DFT results

amorphous MoO3 slab with a surface OH density of 4.1 per nm², modeling the native oxide on molybdenum, reaction O-[C3H9Si]* + HfCl4 → O-HfCl3* + [C3H9Si]Cl at a full inhibitor layer of (dimethylamino)trimethylsilane (bound by SiMe3(NMe2) + H* → SiC3H9* + C2H7N; 2.7 per nm²), lateral cell area 1.46 nm², under 10 Pa of gas | transition-state theory on optB88-vdW//r2SCAN+rVV10 (remark: not checked against measurements; an unconfirmed saddle; one patch of a glass that a learned potential made; with estimated vibrations) | log10 of the surface reaction rate constant relative to the adsorbed state, k in s⁻¹, T = 250 °C -1.6
amorphous oxide of Ga and Zn in the atomic ratio 1:5, Ga atom (bonded to 4 O; 4.00 Å from the defect) at an O vacancy holding one H (charge +1; as H on metal; the missing O was bonded to 1 Ga and 2 Zn; nearest metals Ga at 1.9 Å, Zn at 2.0 Å, Zn at 2.6 Å, Zn at 2.8 Å and Zn at 2.9 Å) | r²SCAN (remark: not checked against measurements; a learned potential made the glass; includes a lasting rearrangement of the glass; without the cell's charged background, about 0.2 eV higher per unit of positive charge; with the core hole its sign may differ) | initial-state Ga 1s binding energy relative to the average for gallium in the defect-free film -0.25 eV | Ga 1s binding energy shift in the initial-state approximation, relative to the same atom without the defect -0.01 eV
gas-phase reaction of TaF5 with (CH3)2NNH2 to form Ta(CH3N(CH3)NH)F4 by proton transfer and HF elimination | CCSD(T)//ωB97X-D3(BJ) (remark: the same calculation in ωB97M-V missed its lab check on transition metals' reaction enthalpies) | ΔH of reaction at 298 K 4.2 kJ/mol
alpha-quartz SiO2 (space group P3221), Os on Si's site, in its lowest form at each charge | HSE06 (remark: the supercell may bias an open shell's anisotropy; not checked against measurements) | minimum principal component of the elastic dipole tensor, charge state +1, Fermi level at the valence band maximum (positive for expansion) -2.5 eV | elastic dipole tensor, middle principal component, q = +1, EF at VBM, positive if the defect expands the lattice 1.6 eV | maximum principal elastic dipole, charge +1, EF − E_VBM = 0 (positive for expansion) 5.0 eV
GaN with 41.7% cation-site Sc doping in the layered-hexagonal (h-BN-type) phase, layers held planar, +2% biaxial strain relative to the wurtzite phase's (0001) plane, one Ga28Sc20N48 SQS cell | HSE06 on r2SCAN+rVV10 geometries (remark: not checked against measurements) | energy of the highest occupied state measured from the wurtzite film's, with the anions as the common reference 0.72 eV | bottom of the conduction band relative to that in the wurtzite film after aligning at the anion sites 0.15 eV
SiH3OC(CH3)(CHC(CH3)(O)) adsorbed on Si-terminated NiSi2(111) | optB88-vdW//rev-vdW-DF2 (remark: the same calculation in rev-vdW-DF2 missed its lab check on binding energies; a lower, chelated state may have been missed) | adsorption Gibbs free energy ΔG_ads(T, p) at T = 200 °C and p = 10 Pa, harmonic approximation -0.45 eV | adsorption Gibbs free energy ΔG_ads(T, p) at T = 300 °C and p = 10 Pa, harmonic approximation -0.15 eV | adsorption Gibbs free energy ΔG_ads(T, p) at T = 400 °C and p = 10 Pa, harmonic approximation 0.15 eV
bare monoclinic ZrO2(-111), reacted AlCl3 (split into AlCl2 (on O and Zr) and Cl (on Zr)), coverage 0.75 per nm² | r2SCAN on r2SCAN+rVV10 geometries (remark: other products may be lower) | adsorbate-induced vacuum level shift relative to the adsorbate-free surface 0.84 eV
the gas-phase dissociative ionization e⁻ + CoI(CO)2 → CoI(CO)⁺ + CO + 2 e⁻ | CCSD(T)//ωB97X-D3(BJ) (remark: not checked against measurements; a large triples correction; a ground state's spin is unsure) | thermochemical threshold at 0 K 9.58 eV
In-Ga-Zn oxide (amorphous, 4:1:1 metal atomic ratio), In atom (bonded to 5 O; 2.87 Å from the defect) at an O vacancy (charge 0; the missing O was bonded to 3 In; nearest metals In at 1.5 Å, In at 1.9 Å, In at 2.9 Å, In at 3.5 Å and In at 3.7 Å) | r²SCAN (remark: such values missed their lab check, which had only other elements; a learned potential made the glass; the structure isn't a minimum in HSE06) | ¹¹⁵In C_Q 253 MHz | η (EFG) 0.38
amorphous Ta2O5 with 4.7 OH per 100 Å² of surface, full inhibitor layer of aniline (bound by aniline + OH* → C6H6N* + H2O), A = 1.27 nm², θ = 3.9 molecules nm⁻² | r2SCAN+rVV10 (remark: this method missed its lab check on layers' densities and losses; one patch of a glass that a learned potential made; the full layer is unfavourable at 200 °C and 100 Pa; the slab has a lower form) | average energy change of the reaction per molecule 0.15 eV | reaction energy for re-adsorption of the most weakly bound molecule 0.34 eV
yttrium nickel phosphide YNi4P2 (space group P42/mnm), DFT-r2SCAN optimised crystal structure | r2SCAN + spin-orbit coupling + Boltzmann transport with a constant mean free path (remark: the same calculation in r2SCAN missed its lab check) | apparent Hall density at T = 295 K based on the magnitude of the average RH 2.16 ×10²² cm⁻³ | Hall mobility μH at 295 K per nanometer of mean free path 1.69 cm²/(V s)
fluorine–potassium neutral-atom pair in isolation, lowest-energy electronic solution found, vs. two non-interacting atoms | scalar-relativistic r2SCAN (remark: not checked against measurements) | interatomic potential at 0.9 Å 50.24 eV | interatomic potential at 1 Å 31.40 eV | interatomic potential at 1.1 Å 20.18 eV | interatomic potential at 1.2 Å 12.79 eV | interatomic potential at 1.3 Å 7.355 eV | interatomic potential at 1.4 Å 3.258 eV
clean (100) surface of TiN, reaction hexyne → C6H10* (in which its C bonds to the surface's N; hexyne = 3-hexyne), lateral cell area 1.16 nm², under 10 Pa of gas | transition-state theory on r2SCAN+rVV10 (remark: this method missed its lab check on sticking probabilities; with estimated vibrations) | base-10 logarithm of the Arrhenius A factor for reaction from the adsorbed precursor state in s⁻¹ at 250 °C 12.6 | log10 of the surface reaction rate constant relative to the adsorbed state, k in s⁻¹, T = 250 °C 2.7
carbon–argon neutral-atom pair in isolation, different orbitals for different spins, lowest state found | scalar-relativistic MP2 (remark: unlike r2SCAN's) | Nα − Nβ at R = 0.1 Å 2
polar orthorhombic (Pca21) HfO2 with La on 12.5% of the cation sites and compensating vacancies on 3.12% of the O sites, (001) film at 0% biaxial strain, one quasi-random Hf28La4O62 cell, single domain, axis 1 the long one and 3 along the polarization as counted from fluorite | r2SCAN+rVV10 | clamped-ion contribution to the piezoelectric constant e33 0.46 C/m2 | e33 (internal-strain contribution) -1.11 C/m2 | frozen-ion elastic constant C33 429 GPa
an O vacancy near the interface of amorphous HfO2 on amorphous InGa3Zn2O8, 3.0 Å into the amorphous HfO2 from interface 2, at a site bonded to 3 Hf | HSE06 (remark: one site in one model; not converged with the cell's size; a lower structure may be missing; this method missed its lab check) | spacing of the (q/q−1) and (q+1/q) charge transition levels, U_eff = ε(q/q−1) − ε(q+1/q), at q = +1 -0.34 eV
4H-SiC (space group P63mc), C-site B next to C-site N, lowest-energy structure taken separately for each charge | DD-r2SCAN (remark: not checked against measurements) | relaxation volume for q = +1, EF at the VBM 1.9 Å³ | relaxation volume (charge state +1, electron reservoir at the CBM) 2.4 Å³ | gradient of formation energy against tensile biaxial strain, (001) plane, charge +1, p-type limit (EF at VBM) -51 meV/% | minimum ∂E_form/∂ε over orientations, uniaxial tension along [100] with lateral relaxation, charge state +1, Fermi level at Ev -50 meV/% | maximum strain derivative of the defect formation energy over orientations, uniaxial tension along [100], charge state +1, Fermi level at the VBM 40 meV/%
bare Mo(110), reaction Mo(NtBu)2(NMe2)2 → Mo(NtBu)(NMe2)2* + NtBu* (Mo(NtBu)2(NMe2)2 = bis(tert-butylimido)bis(dimethylamido)molybdenum) at a full inhibitor layer of pyridine (bound by pyridine → C5H4N* + ½ H2; 4.6 per nm²), less one molecule per cell,, 1.54 nm² cell | optB88-vdW//r2SCAN+rVV10 (remark: not checked against measurements; from a constrained structure, not a true saddle; its electronic state is in doubt; the inhibitors move aside, over an unknown barrier) | transition-state energy referenced to the reactants at infinite separation 3.95 eV | energy barrier with respect to the adsorbed state 5.10 eV | TS energy on the inhibited surface relative to that on the uninhibited surface, each at its best site 8.17 eV
H-terminated Si(001)-(2×1) under −1.5% biaxial strain, reaction Ge2H6(g) + H* → GeH3* + GeH4(g) (exchange with a surface group; the molecule's Ge atom gives one of its own H atoms to the leaving group, and takes the surface's) at a surface Si atom, 2.29 nm² simulation cell | transition-state theory on ωB97M-V//r2SCAN+rVV10 with a CCSD(T) cluster correction (remark: not checked against measurements) | lg(k/s⁻¹), adsorbed state → TS, at 800 °C 4.6 | lg(k/s⁻¹), adsorbed state → TS, at 1000 °C 6.0
In-Ga-Zn oxide (amorphous, 1:1:4 metal atomic ratio), O atom (neighbours Zn at 1.94 Å (which has 4 O), Zn at 1.97 Å (4 O), Zn at 2.13 Å (4 O), In at 2.13 Å (6 O)), defect-free quenched configuration #1, spectral broadening 1 eV, measured ZnO peak used as the energy calibration standard | LAK with a full core hole on r2SCAN geometries (remark: such values missed their lab check; a learned potential made the glass) | O K-edge onset energy (σ = 0.25 Mb) 531.81 eV | normalized first moment of the O K-edge XAS spectrum over 528–548 eV 538.31 eV | O K-edge XAS peak position (1st of 2 peaks) 533.8 eV | O K-edge absorption peak energy (2nd of 2 peaks) 537.5 eV
In-Ga-Zn oxide (amorphous, 3:1:2 metal atomic ratio), O atom (bonded to 1 In and 2 Zn; 2.72 Å from the defect) at interstitial H (charge -1; as H on metal; nearest metals Zn at 1.7 Å, In at 1.9 Å, Ga at 2.4 Å, Zn at 3.2 Å and In at 3.3 Å) | r²SCAN (remark: such values missed their lab check; a learned potential made the glass; usually not the lowest form at this charge) | ¹⁷O NMR quadrupolar coupling parameter C_Q 4.70 MHz | η (EFG) 0.45
S substituting for Si at the metastable form of the coincidence interface of C54 TiSi2(001) with N-terminated TiN(111), area per solute 1.38 nm², commensurate at 7:19 surface cells, twist angle of 4.2°, in-plane strains of -3.1% and -3.6% in TiN, lattice axes labelled a < b < c | r²SCAN (remark: not checked against measurements; an idealized interface, with no sites tried inside the TiN; the clean interface may be only metastable) | impurity segregation energy at the most favourable site with respect to a substitutional lattice site in bulk TiSi2 (negative = exothermic) -0.93 eV
gaseous SnOF2, name: difluorooxotin | ωB97M-V without VV10//ωB97X-D3(BJ) | electric dipole moment 1.08 D
aluminum nitride AlN (space group P63mc), ordered alloy formed by replacing 1 out of every 8 Al atoms with Y, wurtzite, charge-neutral Al7YN8 supercell, space group P3m1, uniaxial tension along [0001], other stress components relaxed | RPBE | true stress in tension at 12.1% strain 25.0 GPa | true stress in tension at 12.5% strain 25.0 GPa | true stress in tension at 12.8% strain 24.5 GPa
O-deficient site (V_O) with added H close to the a-Al2O3/a-InGaZnO4 interface, 2.0 Å deep in a-Al2O3, measured from interface 2 | HSE06 (remark: one site in one model; the passivant doesn't stay bonded at the defect) | total spin magnetic moment (q = +2) 1 μB | d_min of the H atom (bond to O, q = +2) 0.996 Å | Q(H) from IAO analysis, charge state +2 0.30 e | highest Hirshfeld atomic spin density, on Al, q = +2 0.39 μB
hexagonal MoTe2, Te-site N | r2SCAN+rVV10 with HSE06 band edges (remark: this method missed its lab check) | most positive stable charge 0.00 e | minimum stable charge state -1 e
polar Pca2₁ phase of ZrO2 with 12.5 cat.% In and 12.5 cat.% Nb, zero stress, single Zr24In4Nb4O64 SQS cell, homogeneous polarization switching with polar and spacer layers interchanged | HSE06 on r2SCAN+rVV10 geometries | calculated bandgap (at the transition state) 4.7 eV
bare RuO2(110), aniline adsorbed, 1.18 nm² cell | optB88-vdW//r2SCAN+rVV10 (remark: not checked against measurements; its electronic state is in doubt; r2SCAN+rVV10's magnetism here may be an artefact) | energy of molecular adsorption, with negative values meaning bound -2.47 eV
clean (110) surface of tungsten, reaction Hf(NMe2)4 → Hf(NMe2)3* + NMe2* (Hf(NMe2)4 = tetrakis(dimethylamido)hafnium) at a full inhibitor layer of trichloro(propyl)silane (bound by Si(nPr)Cl3 → SiC3H7* + 3 Cl*; 1.3 per nm²), 1.48 nm² periodic slab model | rev-vdW-DF2//r2SCAN+rVV10 (remark: not checked against measurements; the inhibitors move aside, over an unknown barrier) | reaction energy to the adsorbed products, relative to the separated reactants -1.70 eV
SrTiO3 (perovskite, 4 f.u. cell, 1 Na in place of Sr, 1 F in place of O), lowest-energy configuration found, zero stress, space group Cm, pseudocubic axes with a ≤ b ≤ c | LDA (remark: the same calculation in r2SCAN+rVV10 missed its lab check; the cell is polar, so this may be a frozen ferroelectric's response; omits the quantum motion that keeps real SrTiO3 non-polar) | polar soft-mode frequency ωSM along a 151 cm-1 | frequency of the soft mode polarized along b 65 cm-1 | soft-mode frequency along the c axis 218 cm-1 | soft-mode share of the a-axis lattice permittivity 0.11 | soft-mode fraction of the ionic dielectric constant along b 0.39 | soft-mode share of the c-axis lattice permittivity 0.43
an isolated pair of neutral Pd and In atoms, lowest electronic state found, head-on collision, by centre-of-mass energy | scalar-relativistic r2SCAN (remark: not checked against measurements) | minimum approach distance at an energy of 1000 eV 0.708 Å | minimum approach distance at an energy of 3000 eV 0.512 Å
the gas-phase dissociative electron attachment e⁻ + RhS2 → RhS⁻ + S | CCSD(T)//ωB97X-D3(BJ) (remark: not checked against measurements; some of this molecule's thresholds have a large triples correction; a ground state's spin is unsure; a species has a lower, rearranged form) | thermochemical threshold at 0 K 1.42 eV